Relaxed structures from a DFT study of the etch step (*Si)3CH + Br(g) → (*Si)3C• + HBr(g) (Br• taking H) on 4H-SiC(000-1), with one H on each top C atom

They can include metastable forms and reference structures, such as a clean host or a free molecule. Learned potentials proposed many of the starting structures, and made any amorphous part.

A slab (BrC48H24Si48, net moment 1 μB), relaxed in r2SCAN+rVV10 with the first 36 atoms held:
121
Lattice="10.6518 0 0 -5.3259 9.2248 0 0 0 27.5" pbc="T T F"
H 0 0 6
H 5.326 0 6
H 2.663 1.537 6
H 7.989 1.537 6
H 0 3.075 6
H 5.326 3.075 6
H -2.663 4.612 6
H 2.663 4.612 6
H 0 6.15 6
H 5.326 6.15 6
H -2.663 7.687 6
H 2.663 7.687 6
Si 0 0 7.491
Si 5.326 0 7.491
Si 2.663 1.537 7.491
Si 7.989 1.537 7.491
Si 0 3.075 7.491
Si 5.326 3.075 7.491
Si -2.663 4.612 7.491
Si 2.663 4.612 7.491
Si 0 6.15 7.491
Si 5.326 6.15 7.491
Si -2.663 7.687 7.491
Si 2.663 7.687 7.491
C 3.551 0 8.114
C 8.877 0 8.114
C 0.888 1.537 8.114
C 6.214 1.537 8.114
C -1.775 3.075 8.114
C 3.551 3.075 8.114
C 0.888 4.612 8.114
C 6.213 4.612 8.114
C -1.775 6.15 8.114
C 3.551 6.15 8.114
C -4.438 7.687 8.114
C 0.888 7.687 8.114
Si 0.889 1.536 10.006
Si 6.215 1.536 10.006
Si -1.774 3.073 10.006
Si 3.551 3.074 10.006
Si 0.888 4.611 10.006
Si 6.215 4.611 10.006
Si -1.774 6.148 10.006
Si 3.551 6.148 10.006
Si -4.437 7.686 10.006
Si 0.888 7.686 10.006
Si -1.774 9.223 10.006
Si 3.552 9.223 10.006
C 0 0.001 10.64
C 5.326 0 10.642
C 2.663 1.538 10.641
C 7.989 1.537 10.641
C 0 3.075 10.641
C 5.326 3.075 10.64
C -2.663 4.612 10.639
C 2.662 4.612 10.64
C 5.325 6.15 10.639
C 0 6.15 10.64
C -2.663 7.688 10.64
C 2.662 7.687 10.64
Si 2.666 1.532 12.528
Si 7.992 1.533 12.527
Si 0.003 3.07 12.528
Si 5.329 3.07 12.526
Si -2.66 4.608 12.526
Si 2.666 4.608 12.526
Si 0.003 6.146 12.527
Si 5.329 6.146 12.526
Si -2.66 7.682 12.526
Si 2.666 7.684 12.526
Si -5.323 9.22 12.527
Si 0.002 9.22 12.528
C -0.887 1.536 13.158
C 4.438 1.536 13.159
C 1.776 3.074 13.158
C 7.101 3.073 13.154
C -0.885 4.612 13.154
C 4.438 4.61 13.153
C -3.549 6.148 13.15
C 1.777 6.149 13.157
C -0.887 7.686 13.158
C 4.438 7.687 13.152
C -3.55 9.223 13.157
C 1.776 9.224 13.158
Si 7.099 0.003 15.055
Si 4.437 1.543 15.058
Si 9.762 1.539 15.056
Si 1.773 3.078 15.055
Si 7.099 3.081 15.053
Si -0.893 4.616 15.052
Si 4.441 4.617 15.051
Si 7.098 6.148 15.052
Si 1.775 6.152 15.055
Si -0.893 7.688 15.057
Si 4.44 7.685 15.051
Si -3.552 9.221 15.057
C 5.325 -0.001 15.647
C 2.662 1.536 15.647
C 7.988 1.539 15.645
C -0.001 3.075 15.645
C 5.327 3.077 15.646
C -2.66 4.609 15.632
C 2.665 4.611 15.645
C 0.001 6.149 15.645
C 5.324 6.15 15.626
C -2.664 7.683 15.644
C 2.664 7.688 15.645
C 5.325 9.223 15.645
H 5.325 -0.001 16.747
H 2.662 1.535 16.747
H 7.985 1.549 16.746
H -0.007 3.08 16.746
H 5.347 3.1 16.747
H 2.679 4.613 16.746
H 7.974 4.61 16.737
H -0.01 6.143 16.746
H 5.363 6.121 16.73
H -2.678 7.647 16.745
H 2.673 7.684 16.745
H 5.328 9.207 16.746
Br 6.743 5.394 18.815

A slab (BrC48H24Si48, net moment 1 μB), relaxed in r2SCAN+rVV10 with the first 36 atoms held:
121
Lattice="10.6518 0 0 -5.3259 9.2248 0 0 0 27.5" pbc="T T F"
H 0 0 6
H 5.326 0 6
H 2.663 1.537 6
H 7.989 1.537 6
H 0 3.075 6
H 5.326 3.075 6
H -2.663 4.612 6
H 2.663 4.612 6
H 0 6.15 6
H 5.326 6.15 6
H -2.663 7.687 6
H 2.663 7.687 6
Si 0 0 7.491
Si 5.326 0 7.491
Si 2.663 1.537 7.491
Si 7.989 1.537 7.491
Si 0 3.075 7.491
Si 5.326 3.075 7.491
Si -2.663 4.612 7.491
Si 2.663 4.612 7.491
Si 0 6.15 7.491
Si 5.326 6.15 7.491
Si -2.663 7.687 7.491
Si 2.663 7.687 7.491
C 3.551 0 8.114
C 8.877 0 8.114
C 0.888 1.537 8.114
C 6.214 1.537 8.114
C -1.775 3.075 8.114
C 3.551 3.075 8.114
C 0.888 4.612 8.114
C 6.213 4.612 8.114
C -1.775 6.15 8.114
C 3.551 6.15 8.114
C -4.438 7.687 8.114
C 0.888 7.687 8.114
Si 0.889 1.535 10.006
Si 6.214 1.536 10.006
Si -1.774 3.073 10.006
Si 3.551 3.074 10.006
Si 0.889 4.611 10.006
Si 6.214 4.611 10.005
Si -1.774 6.148 10.005
Si 3.552 6.148 10.006
Si -4.437 7.685 10.006
Si 0.889 7.686 10.006
Si -1.774 9.223 10.006
Si 3.552 9.222 10.006
C 0 0 10.64
C 5.326 0 10.641
C 2.663 1.538 10.641
C 7.989 1.537 10.641
C 0 3.074 10.641
C 5.325 3.075 10.639
C -2.663 4.612 10.639
C 2.662 4.612 10.641
C 5.325 6.15 10.639
C 0 6.15 10.639
C -2.663 7.688 10.639
C 2.663 7.687 10.641
Si 2.665 1.532 12.527
Si 7.992 1.532 12.527
Si 0.003 3.069 12.527
Si 5.328 3.07 12.525
Si -2.66 4.608 12.525
Si 2.666 4.608 12.527
Si 0.003 6.146 12.525
Si 5.33 6.145 12.526
Si -2.66 7.681 12.526
Si 2.667 7.683 12.527
Si -5.323 9.22 12.527
Si 0.003 9.22 12.527
C -0.887 1.536 13.158
C 4.439 1.535 13.158
C 1.776 3.073 13.158
C 7.1 3.072 13.153
C -0.884 4.612 13.152
C 4.438 4.61 13.155
C -3.549 6.147 13.15
C 1.777 6.148 13.158
C -0.885 7.686 13.155
C 4.439 7.686 13.155
C -3.55 9.223 13.155
C 1.777 9.223 13.158
Si 7.099 3.078 15.049
Si -0.89 4.615 15.049
Si 7.1 0.002 15.056
Si -0.888 1.538 15.057
Si 4.437 1.54 15.056
Si 1.774 3.077 15.056
Si 4.441 4.616 15.054
Si -3.55 6.149 15.053
Si 1.773 6.152 15.056
Si -0.893 7.686 15.054
Si 4.442 7.684 15.055
Si -3.55 9.22 15.054
C 2.662 1.535 15.646
C 7.989 1.538 15.646
C -0.001 3.075 15.646
C 5.328 3.074 15.645
C -2.659 4.605 15.629
C 2.665 4.611 15.645
C 0 6.148 15.645
C 5.328 6.148 15.637
C -2.662 7.685 15.637
C 2.665 7.687 15.646
C -5.325 9.223 15.645
C 0 9.222 15.645
H 2.662 1.531 16.747
H 7.986 1.553 16.747
H -0.013 3.086 16.747
H 5.344 3.087 16.746
H -2.653 4.594 16.735
H 2.67 4.612 16.746
H -0.02 6.14 16.746
H 5.373 6.131 16.738
H -2.671 7.636 16.738
H 2.669 7.685 16.747
H -5.318 9.211 16.746
H -0.004 9.218 16.746
Br -3.306 5.735 18.796

A slab (BrC48H24Si48, net moment 1 μB), relaxed in r2SCAN+rVV10 with the first 36 atoms held:
121
Lattice="10.6518 0 0 -5.3259 9.2248 0 0 0 27.5" pbc="T T F"
H 0 0 6
H 5.326 0 6
H 2.663 1.537 6
H 7.989 1.537 6
H 0 3.075 6
H 5.326 3.075 6
H -2.663 4.612 6
H 2.663 4.612 6
H 0 6.15 6
H 5.326 6.15 6
H -2.663 7.687 6
H 2.663 7.687 6
Si 0 0 7.491
Si 5.326 0 7.491
Si 2.663 1.537 7.491
Si 7.989 1.537 7.491
Si 0 3.075 7.491
Si 5.326 3.075 7.491
Si -2.663 4.612 7.491
Si 2.663 4.612 7.491
Si 0 6.15 7.491
Si 5.326 6.15 7.491
Si -2.663 7.687 7.491
Si 2.663 7.687 7.491
C 3.551 0 8.114
C 8.877 0 8.114
C 0.888 1.537 8.114
C 6.214 1.537 8.114
C -1.775 3.075 8.114
C 3.551 3.075 8.114
C 0.888 4.612 8.114
C 6.213 4.612 8.114
C -1.775 6.15 8.114
C 3.551 6.15 8.114
C -4.438 7.687 8.114
C 0.888 7.687 8.114
Si 3.551 -0.001 10.006
Si 8.877 -0.001 10.006
Si 0.887 1.537 10.006
Si 6.214 1.537 10.006
Si -1.775 3.074 10.006
Si 3.55 3.074 10.006
Si 0.887 4.612 10.006
Si 6.213 4.612 10.006
Si -1.775 6.149 10.006
Si 3.55 6.149 10.006
Si -4.438 7.686 10.006
Si 0.888 7.687 10.006
C 0 0 10.641
C 5.326 0.001 10.641
C 2.663 1.538 10.641
C 7.989 1.538 10.64
C 0 3.075 10.64
C 5.325 3.076 10.641
C -2.664 4.613 10.639
C 2.663 4.613 10.64
C 0 6.151 10.64
C 5.325 6.151 10.641
C -2.663 7.689 10.64
C 2.663 7.688 10.641
Si 2.662 1.536 12.527
Si 7.988 1.535 12.526
Si -0.001 3.074 12.527
Si 5.325 3.072 12.527
Si 2.662 4.61 12.527
Si 7.989 4.609 12.525
Si -0.001 6.147 12.526
Si 5.325 6.147 12.527
Si -2.663 7.685 12.526
Si 2.662 7.684 12.527
Si 0 9.222 12.527
Si 5.325 9.223 12.528
C 1.775 0.001 13.159
C 7.101 0 13.158
C -0.888 1.538 13.156
C 4.437 1.539 13.158
C 1.775 3.076 13.156
C 7.1 3.074 13.153
C -0.889 4.614 13.151
C 4.438 4.613 13.158
C -3.552 6.153 13.154
C 1.775 6.15 13.155
C -0.889 7.69 13.155
C 4.438 7.688 13.159
Si 1.774 0.006 15.057
Si 7.1 0.008 15.056
Si 4.436 1.545 15.055
Si -0.889 1.55 15.054
Si 1.767 3.084 15.055
Si 7.101 3.085 15.051
Si -0.892 4.622 15.054
Si 4.435 4.619 15.056
Si -3.55 6.157 15.051
Si 1.767 6.156 15.054
Si -0.889 7.69 15.053
Si 4.436 7.694 15.056
C -0.003 0.005 15.646
C 5.323 0.002 15.645
C 2.661 1.543 15.646
C 7.987 1.543 15.645
C -0.003 3.08 15.638
C 5.324 3.079 15.645
C 2.66 4.617 15.645
C 7.982 4.617 15.63
C -0.001 6.156 15.635
C 5.327 6.153 15.646
C -2.664 7.69 15.646
C 2.661 7.69 15.646
H -0.003 0.008 16.747
H 2.659 1.544 16.747
H 7.992 1.561 16.746
H -0.032 3.12 16.74
H 5.332 3.08 16.745
H -2.659 4.64 16.736
H 2.646 4.617 16.746
H -0.036 6.136 16.738
H 5.343 6.147 16.747
H -2.656 7.67 16.747
H 2.656 7.686 16.747
H -0.004 9.219 16.745
Br -1.228 4.826 18.804

A slab (C48H23Si48, net moment 1 μB), relaxed in r2SCAN+rVV10 with the first 36 atoms held:
119
Lattice="10.6518 0 0 -5.3259 9.2248 0 0 0 27.5" pbc="T T F"
H 0 0 6
H 5.326 0 6
H 2.663 1.537 6
H 7.989 1.537 6
H 0 3.075 6
H 5.326 3.075 6
H -2.663 4.612 6
H 2.663 4.612 6
H 0 6.15 6
H 5.326 6.15 6
H -2.663 7.687 6
H 2.663 7.687 6
Si 0 0 7.491
Si 5.326 0 7.491
Si 2.663 1.537 7.491
Si 7.989 1.537 7.491
Si 0 3.075 7.491
Si 5.326 3.075 7.491
Si -2.663 4.612 7.491
Si 2.663 4.612 7.491
Si 0 6.15 7.491
Si 5.326 6.15 7.491
Si -2.663 7.687 7.491
Si 2.663 7.687 7.491
C 3.551 0 8.114
C 8.877 0 8.114
C 0.888 1.537 8.114
C 6.214 1.537 8.114
C -1.775 3.075 8.114
C 3.551 3.075 8.114
C 0.888 4.612 8.114
C 6.213 4.612 8.114
C -1.775 6.15 8.114
C 3.551 6.15 8.114
C -4.438 7.687 8.114
C 0.888 7.687 8.114
Si 3.551 0 10.005
Si 8.877 0 10.005
Si 0.888 1.537 10.005
Si 6.214 1.537 10.005
Si -1.776 3.076 10.006
Si 3.55 3.075 10.005
Si 0.888 4.612 10.005
Si 6.215 4.612 10.006
Si -1.776 6.149 10.006
Si 3.55 6.15 10.005
Si -4.438 7.687 10.005
Si 0.888 7.688 10.005
C 0 0 10.64
C 5.326 0 10.64
C 2.663 1.537 10.639
C 7.989 1.537 10.638
C 0 3.074 10.638
C 5.325 3.075 10.638
C -2.663 4.612 10.643
C 2.663 4.612 10.64
C 5.325 6.15 10.638
C 0.001 6.15 10.638
C -2.663 7.688 10.638
C 2.663 7.687 10.639
Si 0 0 12.523
Si 5.326 0 12.523
Si 2.663 1.537 12.523
Si 7.989 1.534 12.521
Si 0.003 3.073 12.521
Si 5.323 3.073 12.521
Si -2.663 4.612 12.532
Si 2.663 4.612 12.523
Si 0.003 6.152 12.521
Si 5.323 6.151 12.521
Si -2.663 7.691 12.521
Si 2.663 7.687 12.523
C 7.097 3.068 13.146
C -0.879 4.612 13.146
C -3.555 6.157 13.146
C 1.775 0.001 13.153
C -0.888 1.538 13.153
C 4.437 1.537 13.153
C 1.777 3.074 13.153
C 4.439 4.612 13.153
C 1.777 6.15 13.153
C -0.888 7.687 13.153
C 4.437 7.688 13.153
C 1.775 9.223 13.153
Si 1.775 0.002 15.044
Si -0.888 1.539 15.045
Si 4.437 1.536 15.044
Si 1.777 3.075 15.044
Si 4.44 4.612 15.045
Si 1.777 6.15 15.044
Si -0.888 7.686 15.045
Si 4.437 7.689 15.044
Si 1.775 9.223 15.044
Si 7.095 3.064 15.05
Si -0.875 4.612 15.05
Si -3.557 6.161 15.05
C -2.663 4.612 15.487
C 0 0.001 15.64
C 5.325 -0.001 15.64
C 2.663 1.537 15.641
C 7.989 1.533 15.644
C 0.004 3.072 15.644
C 5.322 3.073 15.644
C 2.664 4.612 15.64
C 0.004 6.152 15.645
C 5.322 6.152 15.644
C -2.663 7.691 15.644
C 2.663 7.687 15.641
H 0 0 16.741
H 5.326 0 16.741
H 2.663 1.537 16.742
H 7.99 1.531 16.745
H 0.005 3.071 16.745
H 5.32 3.072 16.745
H 2.664 4.612 16.741
H 0.005 6.154 16.745
H 5.32 6.152 16.745
H -2.662 7.694 16.745
H 2.663 7.687 16.742
